Computed values

MoW2Se2Te4 [P-6m2], neutral Se-on-Te antisite defect (site 1 of 2), 36-atom supercell, referenced to the pure elements by vdW-DF3-opt2 → defect formation energy -0.81 eV
PdNb3Ti4 [Pmmm], neutral Nb vacancy (site 2 of 2), 32-atom supercell by r²SCAN → DOS near EF (about ±0.4 eV) 1.265 states/eV per atom
TaHf2VC4 [R-3m], (11-20) facet, thickness t = 4.7 Å by r2SCAN+SOC → work function φ 3.90 eV
NbCl3I [C2/m], substitutional Te on the Cl site (2-fold site), on 1 of 18 sublattice sites by WC → M_tot per cell 1 Bohr magnetons, maximum site-projected spin moment 0.414 Bohr magnetons
FeGa4Al [I4/mcm], Ge substituting for Al, 1 in 4 by r²SCAN → DOS near EF (about ±0.4 eV) 0.407 states/eV per atom, spin polarisation of the electronic states near the Fermi level -41.70 %, M_tot per cell 5.26 Bohr magnetons, maximum site-projected spin moment 1.545 Bohr magnetons
Ga7As4Sb3 [Cm] by r²SCAN → lattice parameter a 29.65 Å, b 4.155 Å, lattice constant c 5.853 Å
Bi5AsSb2Se4Te8 [Pm] by MACE-MPA-0 (machine-learned potential) (remark: doubtful: it includes the strain energy of another functional's geometry) → E_f -0.22 eV/atom
Pt3Ru3MoTa [P-6m2], substitutional Ag on the Ru site, on 1 of 9 sublattice sites by HSE06 (remark: doubtful: it includes the strain energy of another functional's geometry) → energy of substitution 1.36 eV
Cd4AsSe2I [I-42m], (100) facet, thickness t = 12.4 Å by HSE06 → ionization potential (IP) 5.47 eV
InZnAg2 [I4/mmm], (100) facet, thickness t = 6.2 Å by LDA (remark: doubtful: it includes the strain energy of another functional's geometry) → surface energy 1.06 J/m2
LaAuSn [F-43m], (110) surface, 4.9 Å film by HSE06+BSE (remark: doubtful) → binding energy of the first direct exciton 0.214 eV, first bright exciton energy EX 0.616 eV
hexagonal Pd2Ge [P-62m] by WC → DOS near EF (about ±0.4 eV) 0.252 states/eV per atom